Calculated properties

SiO2(101) (α-cristobalite, 4.9 single silanols/nm²), band of the antisymmetric C-H stretch of CH3 bonded to N (the lower in wavenumber of 2 such; 6 modes per cell) at the reacting site after the step Ge-O-H* + Hf(NMe2)4 → Ge-O-Hf(NMe2)3* + HNMe2 (earlier: GeCl4 binds at O-H and loses Cl as HCl, then H2O replaces the grafted group's Cl with OH, releasing HCl (three times)), supercell cross-section 1.6 nm² | GGA-PBEsol (remark: not checked against measurements; the product may have lower forms) | infrared band strength per cell for out-of-plane polarisation: 88 km/mol